DFT results

LAK gives SrMgPt (Pnma) (r2SCAN structure, axes b < a < c) a ⟨vF⟩ of 6.78 ×10⁵ m/s. r²SCAN+rVV10 gives the reaction Ru(tmm)(CO)3 → Ru(tmm)(CO)2* + CO (Ru(tmm)(CO)3 = tricarbonyl(trimethylenemethane)ruthenium) on a-TiO2 (4.1 OH/nm²) (1.46 nm² cell) (remark: one patch of a glass that a learned potential made) a dTS(Ru–O) of the bond formed in the reaction of 2.79 Å, a Ru–C separation at the saddle point for the bond that breaks of 2.77 Å and a lower bound on the imaginary frequency along the reaction coordinate at the transition state of 133 cm^-1.